Computed values

boron arsenide [F-43m, #216], in uniaxial strain normal to (111), lateral lattice held by r2SCAN meta-GGA => volume change (at 1.2% tensile strain) 1.2 %, volume change (at 3% tensile strain) 3.0 %, volume change (at 6% tensile strain) 6.0 %, volume change (at 9% tensile strain) 9.0 %, volume change (at 12% tensile strain) 12.0 %, volume change (at 15% tensile strain) 15.0 %
zirconium trialuminide [I4/mmm, #139], D023 structure, in shear on (010) along [100], other stresses relaxed by r2SCAN meta-GGA => volume change (at 1.4% shear strain) 0.0 %, volume change (at 3.5% shear strain) 0.1 %, volume change (at 7% shear strain) 0.5 %, volume change (at 10.5% shear strain) 1.2 %, volume change (at 14% shear strain) 2.1 %, volume change (at 17.5% shear strain) 3.1 %
barium stannate [Pm-3m, #221], cubic perovskite structure, in tension along [111], other stresses relaxed by r2SCAN meta-GGA (remark: past the first instability in r2SCAN) => volume change (at 27.5% tensile strain) 18.1 %, volume change (at 30% tensile strain) 20.1 %, volume change (at 32.5% tensile strain) 21.9 %, volume change (at 35% tensile strain) 23.9 %, volume change (at 37.5% tensile strain) 25.9 %, volume change (at 40% tensile strain) 27.8 %
TiB2 [P6/mmm], AlB2-type structure, in shear on (0001) along [1-100], other stresses relaxed by r2SCAN meta-GGA => volume change (at 1.4% shear strain) 0.0 %, volume change (at 3.5% shear strain) 0.1 %, volume change (at 7% shear strain) 0.6 %, volume change (at 10.5% shear strain) 1.4 %, volume change (at 14% shear strain) 2.4 %, volume change (at 17.5% shear strain) 3.6 %
titanium nitride [Fm-3m, #225], ordered alloy with Si substituting for 1 of 8 Ti atoms, neutral Ti7SiN8 cell of symmetry Fm-3m, in tension along [100], other stresses relaxed by r2SCAN meta-GGA => volume change (at 13.8% tensile strain) 9.3 %
ruthenium [Fm-3m, #225], in tension along [210], other stresses relaxed by r2SCAN meta-GGA (remark: past the first instability in r2SCAN) => volume change (at 7.5% tensile strain) 3.6 %, volume change (at 10% tensile strain) 4.8 %, volume change (at 12.5% tensile strain) 6.1 %, volume change (at 15% tensile strain) 7.2 %, volume change (at 16.1% tensile strain) 7.5 %, volume change (at 17.5% tensile strain) 7.9 %
Mo [Im-3m], ordered alloy with Bi on 1 of 16 Mo sites, neutral Mo15Bi cell of symmetry Pm-3m, in tension along [100], other stresses relaxed by r2SCAN meta-GGA => volume change (at 13.5% tensile strain) 4.3 %, volume change (at 15% tensile strain) 4.5 %, volume change (at 17.5% tensile strain) 4.6 %
scandium trialuminide [Pm-3m, #221], L12 structure, under a constant hydrostatic pressure of 8 GPa, in tension along [111], other stresses relaxed, stress and strain counted from the hydrostatic state by r2SCAN meta-GGA => volume change (at 30% tensile strain) 24.4 %, volume change (at 32.5% tensile strain) 26.6 %, volume change (at 35% tensile strain) 28.9 %
silver [Fm-3m, #225], in shear on (001) along [110], other stresses relaxed by r2SCAN meta-GGA (remark: past the first instability in r2SCAN) => volume change (at 14% shear strain) 1.5 %, volume change (at 17.5% shear strain) 2.2 %, volume change (at 21% shear strain) 2.9 %, volume change (at 24.5% shear strain) 3.6 %
intermetallic AuSn [P63/mmc, #194], NiAs-type structure, in tension along [0001], other stresses relaxed by r2SCAN meta-GGA => volume change (at 1% tensile strain) 0.4 %, volume change (at 2.5% tensile strain) 0.9 %, volume change (at 5% tensile strain) 1.5 %, volume change (at 6.2% tensile strain) 1.7 %, volume change (at 6.6% tensile strain) 1.8 %, volume change (at 7.5% tensile strain) 1.8 %
CuAl2 [I4/mcm], C16 structure, in shear on (110) along [1-11], other stresses relaxed by r2SCAN meta-GGA => volume change (at 1.4% shear strain) 0.0 %, volume change (at 3.5% shear strain) 0.1 %, volume change (at 7% shear strain) 0.1 %, volume change (at 10.5% shear strain) 0.3 %, volume change (at 14% shear strain) 0.5 %, volume change (at 17.5% shear strain) 0.6 %
rhodium [Fm-3m, #225], in tension along [211], other stresses relaxed by r2SCAN meta-GGA (remark: run without spin, though a magnetic state lies lower at the highest stress; past the first instability in r2SCAN) => volume change (at 10% tensile strain) 5.3 %, volume change (at 12.5% tensile strain) 6.4 %, volume change (at 15% tensile strain) 7.3 %, volume change (at 17.5% tensile strain) 8.1 %
CoAl [Pm-3m], in shear on (123) along [11-1], other stresses relaxed by r2SCAN meta-GGA (remark: run without spin, though a magnetic state lies lower at the highest stress) => volume change (at 1.4% shear strain) 0.0 %, volume change (at 3.5% shear strain) 0.1 %, volume change (at 7% shear strain) 0.3 %, volume change (at 10.5% shear strain) 0.7 %, volume change (at 14% shear strain) 1.2 %, volume change (at 17.5% shear strain) 1.9 %
RuSi [Pm-3m], in tension along [210], other stresses relaxed by r2SCAN meta-GGA (remark: past the first instability in r2SCAN) => volume change (at 21.2% tensile strain) 10.7 %, volume change (at 22.5% tensile strain) 10.6 %
ZrN [Fm-3m], in uniaxial strain normal to (111), lateral lattice held by r2SCAN meta-GGA (remark: past the first instability in r2SCAN) => volume change (at 18% tensile strain) 18.0 %, volume change (at 21% tensile strain) 21.0 %, volume change (at 24% tensile strain) 24.0 %, volume change (at 27% tensile strain) 27.0 %, volume change (at 30% tensile strain) 30.0 %, volume change (at 33% tensile strain) 33.0 %
Mo3Si [Pm-3n], Cr3Si-type structure, in tension along [110], other stresses relaxed by r2SCAN meta-GGA => volume change (at 1% tensile strain) 0.4 %, volume change (at 2.5% tensile strain) 1.1 %, volume change (at 5% tensile strain) 2.2 %, volume change (at 7.5% tensile strain) 3.3 %, volume change (at 10% tensile strain) 4.4 %, volume change (at 12.5% tensile strain) 5.5 %
W [Im-3m], ordered alloy with Ir on 1 of 16 W sites, neutral W15Ir cell of symmetry Pm-3m, in tension along [100], other stresses relaxed by r2SCAN meta-GGA => volume change (at 1% tensile strain) 0.4 %, volume change (at 2.5% tensile strain) 1.0 %, volume change (at 5% tensile strain) 2.0 %, volume change (at 7.5% tensile strain) 2.8 %, volume change (at 10% tensile strain) 3.4 %, volume change (at 12.5% tensile strain) 3.9 %
AlN [F-43m], in tension along [111], other stresses relaxed by r2SCAN meta-GGA => volume change (at 1% tensile strain) 0.7 %, volume change (at 2.5% tensile strain) 1.9 %, volume change (at 5% tensile strain) 3.8 %, volume change (at 7.5% tensile strain) 5.9 %, volume change (at 10% tensile strain) 8.1 %, volume change (at 12.5% tensile strain) 10.5 %
silica [P3121, #152], α-quartz structure, in tension along [2-1-10], other stresses relaxed by r2SCAN meta-GGA (remark: past the first instability in r2SCAN) => volume change (at 27.5% tensile strain) 12.7 %
titanium trialuminide [I4/mmm, #139], D022 structure, in shear on (010) along [100], other stresses relaxed by r2SCAN meta-GGA => volume change (at 21% shear strain) 5.0 %, volume change (at 24.5% shear strain) 6.4 %, volume change (at 28% shear strain) 8.0 %
BaZrO3 [Pm-3m], cubic perovskite structure, in tension along [111], other stresses relaxed by r2SCAN meta-GGA (remark: past the first instability in r2SCAN) => volume change (at 22.5% tensile strain) 11.2 %, volume change (at 25% tensile strain) 12.7 %, volume change (at 27.5% tensile strain) 14.1 %, volume change (at 30% tensile strain) 15.7 %, volume change (at 32.5% tensile strain) 17.2 %, volume change (at 35% tensile strain) 18.9 %
cadmium telluride [F-43m, #216], in biaxial tension in (100), equal strains in the plane, free along its normal by r2SCAN meta-GGA (remark: past the first instability in r2SCAN) => volume change (at 20% biaxial strain) 1.6 %, volume change (at 22% biaxial strain) 1.6 %, volume change (at 24% biaxial strain) 1.2 %, volume change (at 25% biaxial strain) -0.2 %, volume change (at 26% biaxial strain) -1.8 %
Ge [Fd-3m], ordered alloy with S on 1 of 16 Ge sites, neutral Ge15S cell of symmetry R3m, in tension along [111], other stresses relaxed by r2SCAN meta-GGA => volume change (at 15% tensile strain) 9.7 %, volume change (at 17.5% tensile strain) 11.7 %, volume change (at 20% tensile strain) 13.6 %, volume change (at 22.5% tensile strain) 15.5 %
Cu [Fm-3m], ordered alloy with As on 1 of 16 Cu sites, neutral Cu15As cell of symmetry Im-3m, in tension along [110], other stresses relaxed by r2SCAN meta-GGA => volume change (at 1% tensile strain) 0.3 %, volume change (at 2.5% tensile strain) 0.7 %, volume change (at 5% tensile strain) 1.2 %, volume change (at 6.2% tensile strain) 1.3 %, volume change (at 7.5% tensile strain) 1.4 %, volume change (at 8.8% tensile strain) 1.5 %